Computed values

formula; symmetry; case; theory; remark; computed band-gap energy [eV]
monoclinic In5Ga3Te2Se6; Cm, monoclinic; 2D sheet, 1L; HSE12s+SOC; -; 2.27
monoclinic NbCo; P2_1/m, monoclinic; -; HSE06; -; 0.00
rhombohedral CsReF6; R-3, rhombohedral; (11-20) slab, 4.0 Å thick layer; PBEsol; doubtful: the gap is so narrow that the bands may be crossed or inverted; 0.09
LaFeO3; R-3c; (11-20) surface, 8.2 Å film; PBEsol; -; 0.00
tetragonal TaRu5Si4; P4/mmm, tetragonal; -; HSE06; -; 0.00
tetragonal LaAg2Zn2; I4/mmm, tetragonal; (100) slab, 6.4 Å thick layer; r2SCAN; -; 0.00
Ca5ZnIn4; P4/mmm; (110) surface, 5.3 Å film; LDA; -; 0.00
FeCo5Al6; Cmmm; -; WC; -; 0.00